ordered MgS0.2Se0.8 (#160) by DFT (r2SCAN) -> minimum optical phonon frequency ω_min at the Γ point (imaginary modes negative) 38.27 1/cm
ordered Ga0.5Al0.5P0.25As0.75 (#42) by DFT (r2SCAN) -> minimum optical phonon frequency ω_min at the Γ point (imaginary modes negative) 97.52 1/cm, mean clamped-ion dielectric constant 9.349, long-wavelength index of refraction (isotropic average) 3.058
InS2Y (#166) by DFT (r2SCAN) -> minimum optical phonon frequency ω_min at the Γ point (imaginary modes negative) 41.96 1/cm
Ba3O4Pt (#139) by optB88-vdW -> minimum optical phonon frequency ω_min at the Γ point (imaginary modes negative) 34.71 1/cm
ordered Ga0.6In0.4Bi (#119) by DFT (r2SCAN) -> minimum optical phonon frequency ω_min at the Γ point (imaginary modes negative) 26.07 1/cm
L12 HfPt3 by SevenNet-0 (machine-learned potential) -> minimum optical phonon frequency ω_min at the Γ point (imaginary modes negative) 50.04 1/cm
CoNiW2 (#25), at the lattice parameters of W2RuNi by DFT-PBEsol -> minimum optical phonon frequency ω_min at the Γ point (imaginary modes negative) 62.72 1/cm
C (#166), uniaxial strain ∥ [0001]: +1.2% by vdW-DF-C09 -> minimum optical phonon frequency ω_min at the Γ point (imaginary modes negative) 19.67 1/cm
In2N6Sc3Y (#156), +4.5% (10-10) biaxial strain, out-of-plane dimension fixed by DFT-PBEsol -> minimum optical phonon frequency ω_min at the Γ point (imaginary modes negative) 50.67 1/cm
LaPbSbO6 (P312), -1% biaxial strain in the (11-20) plane by DFT-PBEsol -> minimum optical phonon frequency ω_min at the Γ point (imaginary modes negative) 85.66 1/cm, mean clamped-ion dielectric constant 4.521, long-wavelength index of refraction (isotropic average) 2.126
Pt2Ti (#63) by DFT (r2SCAN) -> minimum optical phonon frequency ω_min at the Γ point (imaginary modes negative) 33.50 1/cm
cubic AlPt3, (110) in-plane biaxial strain of -0.8% by HISS+SOC -> minimum optical phonon frequency ω_min at the Γ point (imaginary modes negative) 115.5 1/cm
Al3CuRu2 (#65), at the lattice parameters of Ru2AuAl3 by DFT (r2SCAN) -> minimum optical phonon frequency ω_min at the Γ point (imaginary modes negative) 125.8 1/cm
Mn4TaTi (#216) by PET-OMat-S (machine-learned potential) -> minimum optical phonon frequency ω_min at the Γ point (imaginary modes negative) 130.6 1/cm
Ba3OSi (#74), 1.5 GPa by DFT-PBEsol -> minimum optical phonon frequency ω_min at the Γ point (imaginary modes negative) 14.41 1/cm
pyrochlore Hf2Lu2O7 (#227) by r²SCAN+D3(BJ)-ATM -> minimum optical phonon frequency ω_min at the Γ point (imaginary modes negative) 18.24 1/cm, mean clamped-ion dielectric constant 4.284, long-wavelength index of refraction (isotropic average) 2.070, birefringence n_∥ − n_⊥ relative to the optic axis 0.000
Al3Pd2Sr (#191) by HISS -> minimum optical phonon frequency ω_min at the Γ point (imaginary modes negative) 98.72 1/cm
NiPd2Ti (#123), 9 GPa by PET-OMat-S (machine-learned potential) -> minimum optical phonon frequency ω_min at the Γ point (imaginary modes negative) 139.1 1/cm
BeZn2S3 (Imm2) by DFT (LDA) -> minimum optical phonon frequency ω_min at the Γ point (imaginary modes negative) 94.19 1/cm, mean clamped-ion dielectric constant 5.946, long-wavelength index of refraction (isotropic average) 2.438
Cl (#14), 4.5 GPa by DFT (LDA) -> minimum optical phonon frequency ω_min at the Γ point (imaginary modes negative) 91.15 1/cm
CaIn2O6Sn (#146), 9 GPa by PET-OMat-S (machine-learned potential) -> minimum optical phonon frequency ω_min at the Γ point (imaginary modes negative) 132.4 1/cm
CClF3 (#36), 8 GPa by rVV10 -> minimum optical phonon frequency ω_min at the Γ point (imaginary modes negative) 68.69 1/cm
GeHfO8Pb2 (#65) by DFT-PBEsol -> minimum optical phonon frequency ω_min at the Γ point (imaginary modes negative) 67.05 1/cm, lattice thermal conductivity (κ_xx + κ_yy + κ_zz)/3 at room temperature 8.477 W/(m·K), mean κ_lat of the monoisotopic crystal at room temperature 8.506 W/(m·K)
Al2Y (#191), +2% (0001) biaxial strain, out-of-plane dimension fixed by DFT (LDA) -> minimum optical phonon frequency ω_min at the Γ point (imaginary modes negative) 152.7 1/cm